* ordered Ga₀.₇₅Al₀.₂₅P₀.₅As₀.₅ in Cmm2, P_Ga⁰ defect (site 2 of 2), 32-atom supercell: HISS calculated maximum gap around the Fermi energy 0.819 eV, calculated E_gap (HOMO-LUMO) 0.551 eV
* In₂ScYN₄(0 1 0) slab in P2₁/m, 8.3 Å slab: HISS VBM depth below vacuum 4.6 eV
* Ag₂V₃(1 1 0) slab in I4/mmm, 8.5 Å slab: MACE-MPA-0 (machine-learned potential) surface energy γ 1.5 J/m2
* Zn₆Mg₆Ca(101̄1) slab in P6/mmm, 8.4 Å slab: HSE06 (remark: doubtful) density of states N(E) averaged over approximately EF ± 0.2 eV 0.326 states/eV per atom
* IrRbPoO₆ in P312: r2SCAN+rVV10 (remark: doubtful) directionally averaged hole effective mass (harmonic mean) 0.847 m₀
* plumboselite (Pb₃SeO₅): rVV10 calculated maximum gap around the Fermi energy 2.393 eV, calculated E_gap (HOMO-LUMO) 2.393 eV
* Mn₂Ge(0 0 1) slab in I4/mmm, 6.1 Å slab: HSE06 (remark: doubtful) work function 4.4 eV
* PtHfGe in P31m: revTPSS density of states N(E) averaged over approximately EF ± 0.4 eV 0.402 states/eV per atom
* BaNb2O6 in C2/m, (110) surface, 10.8 Å film: PBEsol VBM depth below vacuum 6.7 eV
* ZnIr₅W₄ in P4/mmm: r²SCAN a-axis lattice constant 2.780 Å, c 18.94 Å, ρ_calc 19.99 g/cm3, average nearest-neighbor distance ⟨dNN⟩ 2.713 Å, smallest interatomic separation 2.665 Å
* ZnRu₆Si₅ in C2/m, As_Si defect (site 1 of 3), 1/10 substitution: r²SCAN substitution energy 1.5 eV
* AuLaGe(112̄0) slab in P6̄m2, 6.6 Å slab: r²SCAN density of states N(E) averaged over approximately EF ± 0.2 eV 0.500 states/eV per atom
* GaZn₈Ag₂(1 0 0) slab in C2/m, 13.4 Å slab: r2SCAN+D3(BJ)-ATM density of states N(E) averaged over approximately EF ± 0.2 eV 0.288 states/eV per atom
* VTa₈(1 1 0) slab in I4/mmm, 13.8 Å slab: r²SCAN work function 4.8 eV
* In₂V₃TiC₂ in P3m1, v_V⁰ defect (site 1 of 3), 32-atom supercell: BLYP density of states N(E) averaged over approximately EF ± 0.4 eV 0.624 states/eV per atom
* Hf₂Se₃(1 1 0) slab in P2₁/m, 12.7 Å slab: PET-OMAD-S (machine-learned potential) (remark: doubtful: the cell's symmetry or starting geometry may have kept it from a lower structure) surface energy γ 1.3 J/m2
* ordered Zr₀.₅Ti₀.₅Pd, film with its surfaces parallel to the (110) planes, thickness ≈ 13 Å, indices referred to the ordered cell, Pt substituted for the outermost Pd: r²SCAN density of states N(E) averaged over approximately EF ± 0.2 eV 0.873 states/eV per atom
* Al₈LaCa₃ in R3m, Ta_Ca defect (next to 12 Al, 3 Ca and 1 La), doped with 16.7% tantalum: r²SCAN a-axis lattice constant 5.578 Å, c 27.47 Å, mean dopant-site bond length (CN = 16) 3.238 Å, volume change per atom -4.503 %
* Ba2MgB2S6 in C2/m: PET-MAD-S 1.6 (machine-learned potential) K0 44 GPa
* Sc4Ni3In in C2/m: LDA density of states N(E) averaged over approximately EF ± 0.4 eV 0.743 states/eV per atom
* CdPb₃SSe₃ in Imm2: rVV10 directionally averaged hole effective mass (harmonic mean) 0.235 m₀
* InPd₃ in Pm3̄m, Ru_In defect, 1/8 substitution: HISS density of states N(E) averaged over approximately EF ± 0.4 eV 0.399 states/eV per atom, spin polarization P close to the Fermi level -5.91 %, maximum local spin moment 2.876 μ_B
* ordered Cd₀.₂Zn₀.₈S₀.₄Se₀.₆ in Imm2: PET-OMat-S (machine-learned potential) lowest ω_opt(Γ) (< 0 if imaginary) 44.89 cm⁻¹
* ordered GaTe₀.₃₇₅Se₀.₆₂₅ in P3m1: r2SCAN+D3(BJ) a-axis lattice constant 3.880 Å, c 32.73 Å
* Cs2Te3 in Immm, (100) surface, 6.6 Å film: PBEsol calculated band-gap energy 0.0 eV
* CrMo₃W₄C₈ in Amm2, V_Mo⁰ defect (site 2 of 3), 32-atom supercell: r²SCAN mean outward relaxation of the nearest neighbours around the defect 0.099 Å, largest displacement of a host atom 0.115 Å
* InGaSeTe, sheet: r2SCAN+D3(BJ)-ATM (remark: doubtful) VBM depth below vacuum 5.5 eV
* In3AlAs4 in R-3m, neutral Al-on-In antisite (site 1 of 2), 32-atom cell, from the pure elements: HSE06 (remark: doubtful: it includes the strain energy of another functional's geometry) formation energy -0.2 eV
* layered MoLiO₂ in R3̄m, V_Li⁰ defect, 28-atom cell, μi = μi(pure element): HSE06 (remark: doubtful: it includes the strain energy of another functional's geometry) formation energy 1.3 eV
* Rb2NaMnF6, (100) film, about 12 Å thick, with Cl for the outermost F: r²SCAN VBM depth below vacuum 6.0 eV
* AlB2-type NbB₂, Cu_Nb defect, 1/8 substitution: r²SCAN substitution energy 3.0 eV
* AlPd₂Pt in I4/mcm: BLYP density of states N(E) averaged over approximately EF ± 0.2 eV 0.558 states/eV per atom